Simulation summary

When Co3Zn4 (R-3m) is calculated with r²SCAN (remark: doubtful: the cells may differ in a second way, such as a distortion that only some of them made, so their differences needn't come from the stated change), the B_0 is 127 GPa.
We ran PET-OMat-S (machine-learned potential) on Hf5Al4 (P63/mcm) and found that its B_0 is 108 GPa.